DFT results

vdW-DF2 run on GaIn₂Te₃ in P-3m1, +2% biaxial strain in the (0001) plane finished: theoretical band gap Eg = 0.00 eV